Computed values

adsorbate-free Cu (111) facet, Br atom (bonded to Al) of intact adsorbed AlBr3, surface coverage 1.14 nm⁻² by r2SCAN ΔSCF on r2SCAN+rVV10 geometries (remark: not checked against measurements) → Br 3d5/2 XPS chemical shift referenced to Br bonded to Al in the free AlBr₃ molecule after addition of the adsorbate-free surface's work function -2.59 eV, Br 3d5/2 XPS shift due to initial-state effects, relative to Al-bound Br in AlBr₃ vapor, after adding the work function of the surface without adsorbate -0.58 eV, final-state relaxation contribution to the Br 3d5/2 chemical shift from bromine bonded to aluminum in the free AlBr₃ molecule, vacuum-referenced by adding the adsorbate-free surface's work function -2.01 eV
hydroxylated monoclinic HfO₂(1̄11) surface (2.3 terminal OH/nm², 2.3 bridging OH/nm²), Br atom (in Br3Hf; bonded to Hf, and to Hf of the surface; Br-Hf 2.75 Å, Br-surface Hf 2.88 Å) of the adsorbed product of the step O-H* + HfBr4 → O-HfBr3* + HBr, surface coverage 0.76 nm⁻² by PBEsol ΔSCF on r2SCAN+rVV10 geometries (remark: not checked against measurements; the product may have lower forms) → Br 3d5/2 binding energy minus that of Br bonded to Hf in gaseous HfBr₄ -2.43 eV
clean NiAl(110) slab, Br atom (bonded to 2 Ni and Al of the surface) of reacted SiBr4 (split into Br3Si (on Al and Ni) and Br (on Al and Ni)), surface coverage 1.08 nm⁻² by RPBE ΔSCF on r2SCAN+rVV10 geometries (remark: not checked against measurements; other products may be lower) → Br 3d5/2 XPS chemical shift referenced to Br bonded to Si in the free SiBr₄ molecule after addition of the adsorbate-free surface's work function -2.49 eV
adsorbate-free Ir (111) facet, Br atom (bonded to 3 Ir of the surface) of adsorbed atomic Br, surface coverage 0.98 nm⁻² by RPBE ΔSCF on r2SCAN+rVV10 geometries (remark: not checked against measurements) → Br 3d5/2 XPS chemical shift referenced to Br bonded to H in the free HBr molecule after addition of the adsorbate-free surface's work function -2.62 eV
adsorbate-free W (110) facet, Br atom (bonded to 3 W of the surface) of reacted HBr (split into Br (on W) and H (on W)), surface coverage 0.88 nm⁻² by PBEsol ΔSCF on r2SCAN+rVV10 geometries (remark: not checked against measurements; other products may be lower) → Br 3d5/2 XPS chemical shift referenced to Br bonded to H in the free HBr molecule after addition of the adsorbate-free surface's work function -2.52 eV
Si(100)-p(2×2) (clean, buckled dimers), Br atom (in Br3Si; bonded to Si; one of 3 alike) of reacted SiBr4 (split into Br3Si (on Si) and Br (on Si)), surface coverage 0.85 nm⁻² by HSE06 ΔSCF on r2SCAN+rVV10 geometries (remark: not checked against measurements; other products may be lower) → Br 3d5/2 binding energy minus that of Br bonded to Si in gaseous SiBr₄ -1.68 eV
clean RuAl(110) slab, Br atom (bonded to H, and to Ru of the surface) of intact adsorbed HBr, surface coverage 1.00 nm⁻² by PBEsol ΔSCF on r2SCAN+rVV10 geometries (remark: not checked against measurements; at best metastable, as a reacted form is lower) → Br 3d5/2 XPS chemical shift referenced to Br bonded to H in the free HBr molecule after addition of the adsorbate-free surface's work function -1.88 eV
adsorbate-free Mo (110) facet, Br atom (bonded to 3 Mo of the surface) of reacted HBr (split into Br (on Mo) and H (on Mo)), surface coverage 0.89 nm⁻² by RPBE ΔSCF on r2SCAN+rVV10 geometries (remark: not checked against measurements; other products may be lower) → Br 3d5/2 XPS chemical shift referenced to Br bonded to H in the free HBr molecule after addition of the adsorbate-free surface's work function -3.15 eV